formula, space group, case, method, remark, result
Er2(SeO3)3, P-1, (111) surface, DFT-r2SCAN, 4f levels left out, valence band maximum below the vacuum level 7.3 eV
Sr3Zn3Al2, Cmcm, (010) surface, DFT-r2SCAN, -, "molecular CH4 adsorption energy (DFT, r2SCAN) -0.15 eV"
luzonite-type InGa3P4, P-43m, -, DFT-HSE06, -, cell volume per atom 22 Å3/atom
Mg8Zn7GeSi16As32, "I-4, #82", -, HSEsol, -, cell volume per atom 22 Å3/atom
ScAsS, Pnma, -, DFT-r2SCAN, -, ρ_calc 4.26 g cm⁻³; energy relative to competing phases 111 meV/atom; cohesive energy 4.75 eV atom⁻¹
Ta2Ni3S8, "Pbam, #55", -, r²SCAN+rVV10, -, bulk modulus 41 GPa
Mg2MnIr5B2, P4/mbm, "(001) surface, slab: large", DFT-r2SCAN, -, r2SCAN-calculated adsorption energy E_ads for CO -2.678 eV
Pd5S2, "C2/c, #15", -, DFT-r2SCAN, -, total magnetic moment per atom 0.0 μB per atom
LaInS3, Pnma, (001) surface, DFT-r2SCAN, -, surface formation energy 0.5 J m⁻²
Sc5Se5S2, "C2/m, #12", -, DFT-r2SCAN, -, enthalpy of formation -2.0 eV atom⁻¹
Pb15TaTe24, P1, -, r²SCAN+rVV10, the magnetic order is undecided, maximum local magnetic moment 0.50 μ_B; magnetic polarization J 0.01 T; energetic preference for ferromagnetism over the lowest-lying alternative ordering 0.0 meV per magnetic atom
NiIrSi, "F-43m, #216", -, OFR2, -, enthalpy of formation -0.5 eV atom⁻¹